DFT results

1. LiBeN (P21/c), at 300 K: r²SCAN frequency below which heat is carried in 100 nm grains (50%) 180 cm-1, frequency below which heat is carried in 100 nm grains (90%) 493 cm-1
2. MgMnGe2O6 (C2/c), at 300 K: r2SCAN+U frequency below which heat is carried in 100 nm grains (50%) 87 cm-1, frequency below which heat is carried in 100 nm grains (90%) 246 cm-1
3. elpasolite InNaCs2F6, at T = 300 K: r²SCAN frequency below which heat is carried in 100 nm grains (50%) 43 cm-1, frequency below which heat is carried in 100 nm grains (90%) 122 cm-1
4. SnMnCa (P4/nmm), at T = 300 K: r²SCAN frequency below which heat is carried in 100 nm grains (50%) 65 cm-1, frequency below which heat is carried in 100 nm grains (90%) 160 cm-1